* α-cristobalite SiO2(101) with 4.9 NH2 per nm², etch step (*O)3Si(NH2) + H2O(g) → (*O)2Si(NH2)(OH) + *OH (H2O breaking the Si-O back bond), computational cell spanning 1.63 nm² in the surface plane: transition-state theory on HSE06-D3(BJ)//r2SCAN+rVV10 (remark: r2SCAN+rVV10 missed its lab check on barriers; the surface is metastable, as it has a lower form) log10 of the rate of passage through the TS in s⁻¹ per free site from the gas-phase reactant at 1 Torr and 25 °C -19.1, log10 of the rate of passage through the TS in s⁻¹ per free site from the gas-phase reactant at 1 Torr and 250 °C -10.1, log10 of the rate of passage through the TS in s⁻¹ per free site from the gas-phase reactant at 1 Torr and 600 °C -5.3, log10 of the rate constant in s⁻¹ for reaction from the adsorbed state at 25 °C -16.2, log10 of the rate constant in s⁻¹ for reaction from the adsorbed state at 250 °C -4.4, log10 of the rate constant in s⁻¹ for reaction from the adsorbed state at 600 °C 1.9
* Ge(111), with one F on each top Ge atom, etch step (*Ge)2GeF2 + HCl(g) → (*Ge)GeClF2 + *GeH (HCl breaking the Ge-Ge back bond; once the site has reacted with 1 F2), 1.25 nm² cell: transition-state theory on rev-vdW-DF2//r2SCAN+rVV10 (remark: r2SCAN+rVV10 missed its lab check on barriers; an adsorbed atom starts beneath the surface; other bonds change too) lg(r/s⁻¹) per free surface site at 25 °C, starting from the gas at a pressure of 1 Torr -7.7, lg(r/s⁻¹) per free surface site at 250 °C, starting from the gas at a pressure of 1 Torr -2.8, lg(r/s⁻¹) per free surface site at 600 °C, starting from the gas at a pressure of 1 Torr -0.1, log10 of the rate constant (s⁻¹) from the adsorbed state at 25 °C -1.0, log10 of the rate constant (s⁻¹) from the adsorbed state at 250 °C 5.0